At the r2SCAN+rVV10 level, a vacancy of B beside a vacancy of N in free-standing monolayer h-BN (remark: not checked against measurements) shows a complex binding energy for neutral pair from neutral constituents (positive if bound) of 6.19 eV.
According to HISS + transition-state theory with a kT/h prefactor, O vacancy close to the GaN(0001)/Al₂O₃ interface (2.7 Å into the amorphous Al2O3 from interface 1, the Ga face, (0001), of GaN against Al2O3, total charge 0, reaction: the O vacancy + H2 → 2 H on its cations) (remark: one path at one site in one model; not checked against measurements) has a log10 of the ZPE-corrected reverse rate constant in s⁻¹ at 125 °C of -9.1 and a log10 of the ZPE-corrected reverse rate constant in s⁻¹ at 400 °C of 0.1.
According to r2SCAN+rVV10, an unsupported 7-cation-layer HfO₂ (011) slab cleaved from the monoclinic P21/c phase (pristine surface) (remark: not checked against measurements) has a mean cation–O bond length for 2-coordinate O on the higher-vacuum-level side of 2.04 Å, an average Bader charge of O bonded to 2 cations at the surface with the higher vacuum level of -1.29 e, a mean cation–O bond length for 3-coordinate O on the higher-vacuum-level side of 2.11 Å and an average Bader charge of O bonded to 3 cations at the surface with the higher vacuum level of -1.28 e.
At the TASK on r2SCAN+rVV10 geometries level, Ta-doped 2H-MoS₂ (P63/mmc) with 4.17% of Mo sites substituted (7.7×10²⁰ cm⁻³) (layered bulk, neutral dopants in a periodic supercell, undoped r2SCAN+rVV10 lattice parameters, without SOC) (remark: not checked against measurements) shows a number of mobile holes per impurity atom of 1.